Simulation summary

## reaction Mo((CH3)3CN)2Cl2(g) → Mo(s) + 2 CH3C(CH2)CH3(g) + N2(g) + 2 HCl(g)
RPBE//rev-vdW-DF2 results
remark: this method missed its lab check, putting depositions too far uphill
reaction energy without zero-point or thermal corrections: 2.13 eV
Gibbs free energy of reaction at 200 °C and 1 bar partial pressure of each gas: -1.14 eV
Gibbs free energy of reaction at 300 °C and 1 bar partial pressure of each gas: -1.73 eV
Gibbs free energy of reaction at 400 °C and 1 bar partial pressure of each gas: -2.33 eV

## reaction Ru(cymene)(tmm)(g) + 14 O2(g) → Ru(s) + 14 CO2(g) + 10 H2(g), cymene: p-cymene, tmm: trimethylenemethane
rev-vdW-DF2 results
remark: this method missed its lab check, putting depositions too far uphill
reaction energy without zero-point or thermal corrections: -54.52 eV
Gibbs free energy of reaction at 200 °C and 1 bar partial pressure of each gas: -60.82 eV
Gibbs free energy of reaction at 300 °C and 1 bar partial pressure of each gas: -61.83 eV
Gibbs free energy of reaction at 400 °C and 1 bar partial pressure of each gas: -62.87 eV

## reaction Ir(EtCp)(cod)(g) + 9/2 CH3CH(CH3)OH(g) → Ir(s) + 9/2 CH3C(CH3)O(g) + 15/2 C2H4(g), cod: 1,5-cyclooctadiene
rev-vdW-DF2 results
remark: this method missed its lab check, putting depositions too far uphill
reaction energy without zero-point or thermal corrections: 5.57 eV
Gibbs free energy of reaction at 200 °C and 1 bar partial pressure of each gas: -1.02 eV
Gibbs free energy of reaction at 300 °C and 1 bar partial pressure of each gas: -2.23 eV
Gibbs free energy of reaction at 400 °C and 1 bar partial pressure of each gas: -3.43 eV

## reaction Rh(EtCp)(chd)(g) → Rh(s) + chd(g) + 7/6 C6H6(g) + H2(g), chd: 1,3-cyclohexadiene
RPBE//rev-vdW-DF2 results
remark: this method missed its lab check, putting depositions too far uphill
reaction energy without zero-point or thermal corrections: -0.03 eV
Gibbs free energy of reaction at 200 °C and 1 bar partial pressure of each gas: -1.72 eV
Gibbs free energy of reaction at 300 °C and 1 bar partial pressure of each gas: -2.02 eV
Gibbs free energy of reaction at 400 °C and 1 bar partial pressure of each gas: -2.32 eV